Calculated properties

Crystal; Space group; Functional; Computed energy gap [eV]
LiI·H2O; Pmma, no. 51; HSE06; 4.8
Ag3BO3-II; -; r2SCAN; 0.9
Na2LiPO4; I-4, no. 82; HSE06; 6.7
BiGaO3; Pc; DD-r²SCANH with spin-orbit coupling; 4.3
Ba(IO3)2; Cm, no. 8; HSE06; 4.3
KLuMo2O8; P-3m1, no. 164; r2SCAN; 4.5
β-KBiP2Se6; -; G0W0 with spin-orbit coupling; 2.2
ordered Cs0.75K0.25I; Pm-3m, no. 221; G0W0 with spin-orbit coupling; 6.1